Calculated properties

hafnium zirconium cobalt silicide (HfZrCoSi2) (space group #119)
functional: r2SCAN
elastic constant C13: 99.79 GPa
elastic constant C33: 257.6 GPa
elastic constant C44: 33.83 GPa
largest spin moment on one atom: 1.443 μB
orbital moment of the most magnetic element: 0.067 μB
Poisson's ratio (Hill average): 0.350

indium gallium aluminum phosphide (InGa2Al3P6) (space group #156)
functional: WC
elastic constant C13: 42.60 GPa
elastic constant C33: 172.2 GPa
elastic constant C44: 34.78 GPa
Poisson's ratio (Hill average): 0.279
Vickers hardness (empirical estimate): 6.508 GPa
longitudinal speed of sound in a polycrystal: 6.443 km/s